SnAlLiSiN4 [I-4] by the study of doping limits (r²SCAN, against HSE06's band edges) → p-type doping limit relative to the valence band maximum 1.62 eV, n-type pinning energy below the CBM 0.79 eV
Li6ZnSi3Te2Se8 [C2] by the study of doping limits (r²SCAN+rVV10, against HSE06's band edges) → p-type doping limit relative to the valence band maximum 1.01 eV, n-type pinning energy below the CBM 1.47 eV, minimum of the electron and hole doping limits 1.01 eV
CuLiP2N4 [Pc] by the study of doping limits (r²SCAN, against HSE06's band edges) → p-type doping limit relative to the valence band maximum -1.56 eV, n-type pinning energy below the CBM 3.82 eV
ScB3C3 [P-62m] by the study of doping limits (r²SCAN, against HSE06's band edges) → p-type doping limit relative to the valence band maximum 0.36 eV, n-type pinning energy below the CBM -0.90 eV
MgLi2SiTe3Se [Pc] by the study of doping limits (r²SCAN, against HSE06's band edges) → p-type doping limit relative to the valence band maximum 0.81 eV, n-type pinning energy below the CBM 1.22 eV, minimum of the electron and hole doping limits 0.81 eV
LuDyCs2Se2S2 [Pm] by the study of doping limits (r²SCAN+rVV10, against HSE06's band edges) → p-type doping limit relative to the valence band maximum -0.30 eV, n-type pinning energy below the CBM -0.71 eV, larger of the doping-limit offsets E_C − E_lim(n) and E_lim(p) − E_V -0.30 eV
Li2HgSiTe2S2 [C2] by the study of doping limits (r²SCAN, against HSE06's band edges) → p-type doping limit relative to the valence band maximum 0.74 eV, n-type pinning energy below the CBM 0.76 eV, minimum of the electron and hole doping limits 0.74 eV
In2ZnGeN4 [I-42m] by the study of doping limits (r²SCAN, against HSE06's band edges) → p-type doping limit relative to the valence band maximum 1.41 eV, n-type pinning energy below the CBM -1.32 eV